Simulation summary

crystal; symmetry; system; functional; remark; result
CdS; P63mc; wurtzite structure, in shear on (10-10) along [-12-10], other stresses relaxed; r²SCAN; -; lowest phonon frequency (over a small supercell's wavevectors without the translations, negative if imaginary, at 24.5% shear strain) 0.90 THz
Al3Sc; Pm-3m; L12 structure, in shear on (111) along [-1-12], other stresses relaxed; r²SCAN; past the first instability in r2SCAN; "lowest phonon frequency (over a small supercell's wavevectors without the translations, negative if imaginary, at 21% shear strain) -1.70 THz; lowest phonon frequency (over a small supercell's wavevectors without the translations, negative if imaginary, at 24.5% shear strain) -2.63 THz; lowest phonon frequency (over a small supercell's wavevectors without the translations, negative if imaginary, at 28% shear strain) -3.21 THz"